Calculated properties

1. wurtzite indium phosphide (10-10) surface (P6_3mc), 3.6 Å thick film: DFT-r2SCAN electron affinity 3.40 eV; vs measured: InP (cubic, F-43m): electron affinity = 4.38 eV
2. monoclinic dicopper tin trisulfide (010) surface, 17.2 Å thick film: PBE+D3 electron affinity 4.84 eV
3. rutile germanium dioxide (101) surface, 9.7 Å thick film: HSE06@PBE electron affinity 4.99 eV
4. orthorhombic Al2GaAs3 (010) surface (Imm2), 18.3 Å thick film: RPBE electron affinity 3.91 eV